Calculated properties

DFT (PBEsol) gives a sheet of PtSe2 (-1.5% biaxial strain in its plane) a lowest q = 0 optical phonon frequency ν_opt (minus sign if imaginary) of 178.8 1/cm.
GFN1-xTB (tight binding) predicts that In₄Ga₃AlN₈ (indium gallium aluminum nitride) (space group P3m1, #156) has a lowest q = 0 optical phonon frequency ν_opt (minus sign if imaginary) of 30.74 1/cm.